{"formula": "aluminium arsenide", "sg": "F-43m, #216", "case": "pulled along [100] under a steady isostatic pressure of 4 GPa, otherwise free to deform, stress and strain zeroed after pressurization", "xc": "r2SCAN", "σ_true (tension, ε = 1%) [GPa]": 0.83, "σ_true (tension, ε = 2.5%) [GPa]": 2.16, "σ_true (tension, ε = 5%) [GPa]": 4.54, "σ_true (tension, ε = 7.5%) [GPa]": 7.18, "σ_true (tension, ε = 10%) [GPa]": 9.90, "σ_true (tension, ε = 12.5%) [GPa]": 12.8}
{"formula": "aluminium nitride", "sg": "P6₃mc, #186", "case": "ordered alloy with beryllium at a site fraction x = 1/8 on the aluminum sublattice, B4 parent lattice, cell formula Al₇BeN₈, cell symmetry P3m1, total charge 0, tensile axis [0001], uniaxial stress conditions", "xc": "r2SCAN", "remark": "the cell distorts with no load, and only one orientation of that was followed", "σ_true (tension, ε = 15%) [GPa]": 33.9, "σ_true (tension, ε = 16.5%) [GPa]": 34.5, "σ_true (tension, ε = 17.5%) [GPa]": 34.3, "σ_true (tension, ε = 18.8%) [GPa]": 33.1, "σ_true (tension, ε = 20%) [GPa]": 29.7}
{"formula": "SnCu₃", "sg": "Pmmn, #59", "case": "D0ₐ-type (b < c < a), uniaxial tensile stress along [100]", "xc": "PBEsol", "σ_true (tension, ε = 1%) [GPa]": 1.15, "σ_true (tension, ε = 2.5%) [GPa]": 2.55, "σ_true (tension, ε = 5%) [GPa]": 4.36, "σ_true (tension, ε = 7.5%) [GPa]": 5.41, "σ_true (tension, ε = 8.8%) [GPa]": 5.94, "σ_true (tension, ε = 10%) [GPa]": 6.16}
{"formula": "cadmium(II) telluride", "sg": "F-43m, #216", "case": "under uniaxial strain perpendicular to (100), in-plane lattice parameters fixed", "xc": "r2SCAN", "σ_true (tension, ε = 18%) [GPa]": 7.38, "σ_true (tension, ε = 21%) [GPa]": 8.24, "σ_true (tension, ε = 24%) [GPa]": 8.99}
{"formula": "Mo3Si", "sg": "Pm-3n", "case": "Cr3Si-type structure, in tension along [100], other stresses relaxed", "xc": "PBEsol", "remark": "past the first instability in r2SCAN", "σ_true (tension, ε = 20%) [GPa]": 38.8, "σ_true (tension, ε = 22.5%) [GPa]": 39.8, "σ_true (tension, ε = 25%) [GPa]": 40.4, "σ_true (tension, ε = 27.5%) [GPa]": 40.8, "σ_true (tension, ε = 30%) [GPa]": 41.0, "σ_true (tension, ε = 32.5%) [GPa]": 41.1}
{"formula": "indium monoarsenide", "sg": "F-43m, #216", "case": "pulled along [100] under a steady isostatic pressure of 4 GPa, otherwise free to deform, stress and strain zeroed after pressurization", "xc": "RPBE", "σ_true (tension, ε = 15%) [GPa]": 8.33, "σ_true (tension, ε = 17.5%) [GPa]": 9.73, "σ_true (tension, ε = 20%) [GPa]": 11.0}
{"formula": "tantalum trialuminide", "sg": "I4/mmm, #139", "case": "D0₂₂ type, tensile loading along [100] superimposed on 4 GPa hydrostatic pressure held fixed, remaining stresses relaxed, stress and strain referred to the pressurized reference state", "xc": "r2SCAN", "σ_true (tension, ε = 1%) [GPa]": 2.40, "σ_true (tension, ε = 2.5%) [GPa]": 5.94, "σ_true (tension, ε = 5%) [GPa]": 11.6, "σ_true (tension, ε = 7.5%) [GPa]": 16.7, "σ_true (tension, ε = 10%) [GPa]": 20.9, "σ_true (tension, ε = 12.5%) [GPa]": 24.1}
{"formula": "GaSb", "sg": "F-43m", "case": "under a constant hydrostatic tension of 2 GPa, in tension along [100], other stresses relaxed, stress and strain counted from the hydrostatic state", "xc": "r2SCAN", "σ_true (tension, ε = 1%) [GPa]": 0.61, "σ_true (tension, ε = 2.5%) [GPa]": 1.54, "σ_true (tension, ε = 5%) [GPa]": 3.11, "σ_true (tension, ε = 7.5%) [GPa]": 4.68, "σ_true (tension, ε = 10%) [GPa]": 6.15, "σ_true (tension, ε = 12.5%) [GPa]": 7.49}
{"formula": "copper", "sg": "Fm-3m, #225", "case": "ordered alloy with rhodium at a site fraction x = 1/16 on the copper sublattice, neutral Im-3m Cu₁₅Rh cell, [110] uniaxial tensile loading, all other stresses relaxed to zero", "xc": "PBEsol", "σ_true (tension, ε = 10%) [GPa]": 5.16}
{"formula": "zirconium", "sg": "P6₃/mmc, #194", "case": "stretched along [2-1-10], otherwise unconstrained", "xc": "RPBE", "σ_true (tension, ε = 6.2%) [GPa]": 2.97, "σ_true (tension, ε = 7.5%) [GPa]": 2.64}
{"formula": "rhodium monosilicide", "sg": "P2₁3, #198", "case": "B20 structure, tension along [110], transverse stresses relaxed", "xc": "r2SCAN", "σ_true (tension, ε = 11.1%) [GPa]": 18.0, "σ_true (tension, ε = 11.5%) [GPa]": 18.0, "σ_true (tension, ε = 12.5%) [GPa]": 18.4, "σ_true (tension, ε = 12.8%) [GPa]": 17.9, "σ_true (tension, ε = 13.1%) [GPa]": 17.5, "σ_true (tension, ε = 13.8%) [GPa]": 16.0}
{"formula": "VAl3", "sg": "I4/mmm", "case": "D022 structure, in tension along [110], other stresses relaxed", "xc": "r2SCAN", "σ_true (tension, ε = 15%) [GPa]": 24.5, "σ_true (tension, ε = 17.5%) [GPa]": 25.5, "σ_true (tension, ε = 20%) [GPa]": 25.3, "σ_true (tension, ε = 22.5%) [GPa]": 23.8}
{"formula": "moly disilicide", "sg": "P6₂22, #180", "case": "C40, tension ∥ [0001], all other σij = 0", "xc": "PBEsol", "remark": "treated as a metal, though r2SCAN gives it a small gap; past the first instability in r2SCAN", "σ_true (tension, ε = 15%) [GPa]": 31.5, "σ_true (tension, ε = 17.5%) [GPa]": 33.9, "σ_true (tension, ε = 20%) [GPa]": 35.7, "σ_true (tension, ε = 22.5%) [GPa]": 37.0, "σ_true (tension, ε = 25%) [GPa]": 37.7, "σ_true (tension, ε = 27.5%) [GPa]": 37.9}
{"formula": "Ru", "sg": "P63/mmc", "case": "ordered alloy with Zr on 1 of 16 Ru sites, neutral Ru15Zr cell of symmetry P-6m2, in tension along [0001], other stresses relaxed", "xc": "RPBE", "σ_true (tension, ε = 15%) [GPa]": 29.2, "σ_true (tension, ε = 17.5%) [GPa]": 28.2}
{"formula": "Ag", "sg": "Fm-3m", "case": "in tension along [100], other stresses relaxed", "xc": "PBEsol", "remark": "past the first instability in r2SCAN", "σ_true (tension, ε = 12.5%) [GPa]": 8.48, "σ_true (tension, ε = 15%) [GPa]": 10.1, "σ_true (tension, ε = 17.5%) [GPa]": 11.6, "σ_true (tension, ε = 20%) [GPa]": 13.0, "σ_true (tension, ε = 22.5%) [GPa]": 14.0, "σ_true (tension, ε = 25%) [GPa]": 14.9}
{"formula": "Co", "sg": "P63/mmc", "case": "under a constant hydrostatic pressure of 8 GPa, in tension along [0001], other stresses relaxed, stress and strain counted from the hydrostatic state", "xc": "PBEsol", "σ_true (tension, ε = 1%) [GPa]": 4.54, "σ_true (tension, ε = 2.5%) [GPa]": 10.8, "σ_true (tension, ε = 5%) [GPa]": 19.8, "σ_true (tension, ε = 7.5%) [GPa]": 27.4, "σ_true (tension, ε = 10%) [GPa]": 33.6}
{"formula": "Ti5Si3", "sg": "P63/mcm", "case": "Mn5Si3-type structure, in tension along [10-10], other stresses relaxed", "xc": "PBEsol", "remark": "past the first instability in r2SCAN", "σ_true (tension, ε = 20%) [GPa]": 28.8, "σ_true (tension, ε = 22.5%) [GPa]": 29.8, "σ_true (tension, ε = 25%) [GPa]": 29.9, "σ_true (tension, ε = 26.2%) [GPa]": 29.7, "σ_true (tension, ε = 27.5%) [GPa]": 28.0}
{"formula": "cobalt monoaluminide", "sg": "Pm-3m, #221", "case": "stretched along [211], otherwise unconstrained", "xc": "r2SCAN", "remark": "run without spin, though a magnetic state lies lower at the highest stress", "σ_true (tension, ε = 15%) [GPa]": 26.9, "σ_true (tension, ε = 17.5%) [GPa]": 27.7, "σ_true (tension, ε = 20%) [GPa]": 27.7, "σ_true (tension, ε = 22.5%) [GPa]": 27.1}
{"formula": "metallic rhodium", "sg": "Fm-3m, #225", "case": "stretched along [221], otherwise unconstrained", "xc": "r2SCAN", "remark": "past the first instability in r2SCAN", "σ_true (tension, ε = 8.8%) [GPa]": 23.3, "σ_true (tension, ε = 10%) [GPa]": 23.5, "σ_true (tension, ε = 11.2%) [GPa]": 22.8, "σ_true (tension, ε = 12.5%) [GPa]": 20.5}
{"formula": "titanium(III) nitride", "sg": "Fm-3m, #225", "case": "under uniaxial strain perpendicular to (111), in-plane lattice parameters fixed", "xc": "PBEsol", "remark": "past the first instability in r2SCAN", "σ_true (tension, ε = 12%) [GPa]": 50.9}
{"formula": "wolfram", "sg": "Im-3m, #229", "case": "ordered alloy with antimony at a site fraction x = 1/16 on the tungsten sublattice, uncharged W₁₅Sb ordered cell, symmetry Pm-3m, pulled along [100] under uniaxial stress", "xc": "PBEsol", "σ_true (tension, ε = 1%) [GPa]": 3.14, "σ_true (tension, ε = 2.5%) [GPa]": 7.45, "σ_true (tension, ε = 5%) [GPa]": 13.6, "σ_true (tension, ε = 7.5%) [GPa]": 18.2, "σ_true (tension, ε = 10%) [GPa]": 21.4, "σ_true (tension, ε = 12.5%) [GPa]": 22.6}
{"formula": "nickel monoaluminide", "sg": "Pm-3m, #221", "case": "constant hydrostatic P = −2 GPa, tension ∥ [100], other σij relaxed, σ and ε referenced to the state under P alone", "xc": "r2SCAN", "remark": "past the first instability in r2SCAN", "σ_true (tension, ε = 40%) [GPa]": 31.8, "σ_true (tension, ε = 42.5%) [GPa]": 34.3, "σ_true (tension, ε = 45%) [GPa]": 36.4, "σ_true (tension, ε = 47.5%) [GPa]": 38.3, "σ_true (tension, ε = 50%) [GPa]": 39.8, "σ_true (tension, ε = 52.5%) [GPa]": 40.9}
{"formula": "elemental phosphorus", "sg": "Cmce, #64", "case": "black-P-type (axes a < c < b), uniaxial tensile stress along [001]", "xc": "optB88-vdW", "σ_true (tension, ε = 30%) [GPa]": 7.24, "σ_true (tension, ε = 31.2%) [GPa]": 7.20, "σ_true (tension, ε = 32.5%) [GPa]": 6.98}
{"formula": "SiO2", "sg": "P41212", "case": "α-cristobalite structure, in tension along [100], other stresses relaxed", "xc": "PBEsol", "remark": "the structure may change to another form before the highest stress", "σ_true (tension, ε = 32.5%) [GPa]": 41.8, "σ_true (tension, ε = 35%) [GPa]": 44.9, "σ_true (tension, ε = 36.2%) [GPa]": 46.3, "σ_true (tension, ε = 36.9%) [GPa]": 46.7}
{"formula": "RuSi", "sg": "Pm-3m", "case": "in uniaxial strain normal to (111), lateral lattice held", "xc": "r2SCAN", "remark": "past the first instability in r2SCAN", "σ_true (tension, ε = 27%) [GPa]": 33.4, "σ_true (tension, ε = 30%) [GPa]": 33.4, "σ_true (tension, ε = 33%) [GPa]": 33.5, "σ_true (tension, ε = 36%) [GPa]": 33.5, "σ_true (tension, ε = 39%) [GPa]": 33.5, "σ_true (tension, ε = 42%) [GPa]": 33.5}
{"formula": "zinc(II) sulfide", "sg": "F-43m, #216", "case": "stretched along [110], otherwise unconstrained", "xc": "RPBE", "σ_true (tension, ε = 1%) [GPa]": 0.83, "σ_true (tension, ε = 2.5%) [GPa]": 2.03, "σ_true (tension, ε = 5%) [GPa]": 3.84, "σ_true (tension, ε = 7.5%) [GPa]": 5.44, "σ_true (tension, ε = 10%) [GPa]": 6.76, "σ_true (tension, ε = 12.5%) [GPa]": 7.81}
{"formula": "hafnium dioxide", "sg": "Pca2₁, #29", "case": "polar orthorhombic, shortest axis b and longest a, tensile loading along [010] with the other five stress components relaxed", "xc": "PBEsol", "σ_true (tension, ε = 1%) [GPa]": 3.28, "σ_true (tension, ε = 2.5%) [GPa]": 8.26, "σ_true (tension, ε = 5%) [GPa]": 16.8, "σ_true (tension, ε = 7.5%) [GPa]": 25.0, "σ_true (tension, ε = 10%) [GPa]": 32.4, "σ_true (tension, ε = 12.5%) [GPa]": 38.3}